Calculated properties

Calculations on the first transition state in the aqueous cleavage of the Ge-Ge bond of Ge(GeH3)(OH)2-GeH3 (a cluster model of germanium) by F⁻ (2 further explicit waters, etchant at 1 mol/L, associative path; at this point: Ge-F forms) with ωB97M-V/SMD//B3LYP-D4 yield a Wiberg bond order (WBO) of the germanium–germanium bond to the leaving group of 0.92, an IAO charge on the central Ge atom of 0.94 e, an IAO charge on the leaving Ge of 0.24 e and a WBI(Ge–F, forming) of 0.09.
Calculations on rutile TiO2 with 3 V for Ti and 1 Li for Ti in 16 formula units (lowest arrangement found, stress-free, space group P1) with r2SCAN+rVV10 (remark: not checked against measurements) yield an effective coordination number of V of 4.1, a maximum atomic displacement of V relative to its ideal position of 0.30 Å, an average distance from Li to its bonded neighbors of 2.043 Å, a minimum bond length around Li of 1.979 Å, an effective coordination number of Li of 5.9 and a maximum atomic displacement of Li relative to its ideal position of 0.07 Å.